LiBa4B3N6 (Im-3m): theory against experiment

Lattice constant a. Calculations give 7.856 Å with r2SCAN and 7.841 Å with HSE06. In the lab it is 7.88 Å (cubic).

Density. Calculations give 4.61 g/cm³ with r2SCAN, 4.67 g/cm³ with r²SCAN+rVV10, 4.76 g/cm³ with PBEsol and 4.633 g/cm³ with HSE06. Measurements give 4.564 g/cm³ (cubic, X-ray density).